Simulation summary

4H-SiC (P63mc), Sc on Si's site next to Sc on Si's site, on the quasi-cubic site of Si and the quasi-cubic site of Si, net spin 1 μB at charge -1 and 0 μB at charge -2
functional: HISS
remark: the pair isn't bound at some charges; such values missed their lab check
Franck–Condon energy E_FC in final charge state -1, from the ground-state geometry of initial charge state -2: 0.42 eV
HR factor, q = -1, starting at the q = -2 geometry: 6.2
effective vibrational energy ħΩ of the charge -1 state along the -1/-2 configuration coordinate: 60 meV
Franck–Condon energy E_FC in final charge state -2, from the ground-state geometry of initial charge state -1: 0.44 eV
HR factor, q = -2, starting at the q = -1 geometry: 6.3
effective vibrational energy ħΩ of the charge -2 state along the -1/-2 configuration coordinate: 62 meV

α-Al2O3, Ag interstitial (Ag_{i}), net spin 0 μB at charge +1 and 1 μB at charge 0
functional: HSE
remark: the same atoms are lower as another defect; one charge is never the lowest (negative U); from an extrapolated curve; such values missed their lab check
Franck–Condon energy E_FC in final charge state 0, from the ground-state geometry of initial charge state +1: 1.83 eV
HR factor, q = 0, starting at the q = +1 geometry: 47